With r2SCAN meta-GGA, we obtain for Cu6AlSn in Pmm2 a DOS(E$_F$) of 0.28 per eV per atom.

With r2SCAN meta-GGA, we obtain for MnNi3 in Pmmn a smallest nickel–nickel separation d$_{min}$ of 2.46 Å and a Mn–Ni nearest-neighbor distance of 2.51 Å.

With r²SCAN+rVV10, we obtain for C$_{34}$H$_{26}$F$_2$N$_{10}$O$_4$Pd in P-1, No. 2 a computed bandgap of 1.49 eV.

With r2SCAN meta-GGA, we obtain for Sn$_2$In$_4$Sr$_3$ in C2/m, No. 12 a volume of 31.1 A^3/atom.